RPBE//r2SCAN+rVV10 run on α-cristobalite SiO2(101) with 4.9 single silanols per nm², reaction Y-O-H* + LaCp3 → Y-O-La(C5H5)2* + CpH (next cycle's ligand exchange; following O-H* + YCp3 → O-Y(C5H5)2* + CpH and then O-Y(C5H5)2* + H2O → O-Y(C5H5)(OH)* + CpH and then O-Y(C5H5)(OH)* + H2O → O-Y(OH)2* + CpH; the grafted Y is bonded to three O and one OH of the surface), 1.63 nm² cell (remark: r2SCAN+rVV10 missed its lab check on barriers; a surface group had already gained or lost an atom, unlike in the equation; the starting fragment isn't quite the equation's) finished: barrier height ΔE‡ referenced to the adsorbed reactant state = 0.98 eV, barrier height measured from the separated reactants = 0.53 eV, backward activation energy from the adsorbed product complex = 0.31 eV, effective activation barrier E_eff (maximum height of any state above any preceding state, desorption included) = 0.98 eV